Calculated properties

amorphous SiO2 with 4.1 OH/nm², reaction O-H* + Ru(tmm)(CO)3 → O-Ru(CO)3(tmm·H)* (Ru(tmm)(CO)3 = tricarbonyl(trimethylenemethane)ruthenium) at a full inhibitor layer of butyl(dimethylamino)dimethylsilane (bound by SiMe2(nBu)(NMe2) + H* → SiC6H15* + C2H7N; 2.1 per nm²), less one molecule per cell,, 1.45 nm² cell, gas at 10 Pa
functional: transition-state theory on HSE06-D3(BJ)//r2SCAN+rVV10
remark: not checked against measurements; from a constrained structure, not a true saddle; one patch of a glass that a learned potential made; the slab has a lower form; with estimated vibrations
kB T² d ln k/dT for the reaction from the adsorbed state at 250 °C: 1.33 eV
log10 of the forward rate constant from the adsorbed state (s⁻¹) at 250 °C: -0.8
log10 kr (reverse reaction, kr in s⁻¹) at 250 °C: 1.3
log10 of the forward rate per site in s⁻¹ at 250 °C, ignoring the reverse reaction: -8.3

clean (110) facet of W, reaction SiH3(NiPr2) → SiH2(NiPr2)* + H* (SiH3(NiPr2) = (diisopropylamino)silane) at a full inhibitor layer of butanethiol (bound by BuSH → C4H9* + S* + ½ H2; 2.7 per nm²), 1.48 nm² cell, gas at 10 Pa
functional: transition-state theory on r2SCAN+rVV10
remark: not checked against measurements; a higher saddle may lie on the way; the inhibitors move aside, over an unknown barrier; with estimated vibrations
kB T² d ln k/dT for the reaction from the adsorbed state at 250 °C: 0.02 eV
log10(ν / s⁻¹) of the reaction out of the adsorbed state at 250 °C: 13.1
log10 of the forward rate constant from the adsorbed state (s⁻¹) at 250 °C: 12.9
log10 kr (reverse reaction, kr in s⁻¹) at 250 °C: 3.6
base-10 logarithm of the reactive sticking coefficient, 250 °C: 0.0

amorphous Al2O3 with 7.2 OH/nm², reaction O-H* + HfCl4 → O-HfCl3* + HCl at a full inhibitor layer of acetic acid (bound by AcOH + OH* → C2H3O2* + H2O; 5.4 per nm²), less one molecule per cell,, 1.11 nm² cell, gas at 10 Pa
functional: transition-state theory on rev-vdW-DF2//r2SCAN+rVV10
remark: not checked against measurements; one patch of a glass that a learned potential made; the reference layer relaxed to a lower form; the slab has a lower form; with estimated vibrations
kB T² d ln k/dT for the reaction from the adsorbed state at 250 °C: 1.90 eV
log10 of the forward rate constant from the adsorbed state (s⁻¹) at 250 °C: -5.2
base-10 logarithm of the reactive sticking coefficient, 250 °C: -9.5

amorphous Si3N4 with 4.3 NH2 and 4.3 NH per nm², reaction [CO2]H* + RuO4 → [CO2]ORuO2(OH)* at a full inhibitor layer of HCOOH (bound by HCOOH + NH2* → CHO2* + NH3; 4.3 per nm²), less one molecule per cell,, 1.16 nm² cell, gas at 10 Pa
functional: transition-state theory on HSE06-D3(BJ)//r2SCAN+rVV10
remark: not checked against measurements; its edge-sharing tetrahedra may be unusually reactive; one patch of a glass that a learned potential made; the slab has a lower form; with estimated vibrations
kB T² d ln k/dT for the reaction from the adsorbed state at 250 °C: 0.63 eV
log10 of the forward rate constant from the adsorbed state (s⁻¹) at 250 °C: 5.8
log10 kr (reverse reaction, kr in s⁻¹) at 250 °C: -16.1
base-10 logarithm of the reactive sticking coefficient, 250 °C: -4.8